Simulation summary

| Formula | Case | Method | Remark | Net Rh growth per cycle (300 °C) [atoms/nm²] | Net Rh growth per cycle (400 °C) [atoms/nm²] |
|---|---|---|---|---|---|
| Rh thermal ALD process [RhCl(CO)2]2/H2 on Rh(111) | doses: 10 Pa for 2 s then 100 Pa for 10 s, with 5 s purges | a mean-field microkinetic model on optB88-vdW//rev-vdW-DF2 (worse than guessing on published processes) | this model missed its lab check; the model has no sink for the precursor's carbon, so any that stays limits growth; unlimited, CVD-like growth from an endless supply of gas | 10 | 200 |